Computed values

- GaSbSeTe2, freestanding sheet: DFT-PBE (remark: doubtful) E_vac − E_VBM 5.32 eV
- In6TeS5, sheet, +1.5% uniaxial strain along a shortest lattice vector: HSE06@PBE (remark: doubtful) E_vac − E_VBM 6.73 eV
- Sn2SSe3, freestanding sheet: rev-vdW-DF2 (remark: doubtful) E_vac − E_VBM 6.24 eV
- HgZnCl4, freestanding sheet: r2SCAN+rVV10 E_vac − E_VBM 7.81 eV
- In2GaAlSe6, freestanding sheet, both in-plane lattice constants changed by +6%: DFT-HSE06 E_vac − E_VBM 6.33 eV
- HfSSe, sheet: DFT-PBE E_vac − E_VBM 5.68 eV
- MoTe2, freestanding sheet, both in-plane lattice constants changed by +1.2%: HSE06@PBE E_vac − E_VBM 5.01 eV
- As4P3Br3, freestanding sheet, +2.4% uniaxial strain along the shortest lattice vector, other dimensions fixed: HSE06@PBE (remark: doubtful) E_vac − E_VBM 5.78 eV
- Al2SeS, sheet: DFT-r2SCAN E_vac − E_VBM 6.21 eV
- CdI2, freestanding sheet: vdW-DF-C09 E_vac − E_VBM 5.81 eV
- SnO2, freestanding sheet: DFT-PBEsol E_vac − E_VBM 8.41 eV
- InSbSTe2, freestanding sheet: LAK (remark: doubtful) E_vac − E_VBM 5.83 eV